{"formula": "bare TiN(100) slab", "case": "reaction RuCpEt(CO)2 → C9H9O2Ru* + H* (by C-H scission, with the H going to the surface's N; RuCpEt(CO)2 = dicarbonyl(cyclopentadienyl)(ethyl)ruthenium), cell footprint 1.16 nm²", "xc": "optB88-vdW//r²SCAN+rVV10", "remark": "not checked against measurements", "ΔE_rxn (separated reactants → adsorbed products) [eV]": -0.35}
{"formula": "amorphous HfO2 with 6.7 OH per nm²", "case": "reaction MoOCl4 → MoOCl4* (in which the surface's O-H bond parts), 1.19 nm² cell", "xc": "optB88-vdW//r²SCAN+rVV10", "remark": "not checked against measurements; one patch of a glass that a learned potential made; other bonds change too", "ΔE_rxn (separated reactants → adsorbed products) [eV]": -2.11}
{"formula": "bare W(110)", "case": "reaction MoCl5 → MoCl5* (between the inhibitors) at a full inhibitor layer of butanethiol (bound by BuSH → C4H9S* + ½ H2; 6.1 per nm²), less one molecule per cell,, 1.48 nm² cell", "xc": "optB88-vdW//r²SCAN+rVV10", "remark": "not checked against measurements; the inhibitors move aside, over an unknown barrier; the reference layer relaxed to a lower form", "ΔE_rxn (separated reactants → adsorbed products) [eV]": -3.80}
{"formula": "OH-terminated amorphous SiO₂ (4.1 OH nm⁻²)", "case": "reaction O-H* + Cu(dmap)2 → O-Cu(dmap)* + Hdmap (Cu(dmap)2 = bis(1-dimethylamino-2-propoxo)copper) at a full inhibitor layer of (dimethylamino)trimethylsilane (bound by SiMe3(NMe2) + H* → SiC3H9* + C2H7N; 2.8 per nm²), less one molecule per cell,, cell footprint 1.45 nm²", "xc": "optB88-vdW//r²SCAN+rVV10", "remark": "not checked against measurements; one patch of a glass that a learned potential made; the slab has a lower form", "energy of the separated products relative to the separated reactants [eV]": 0.14}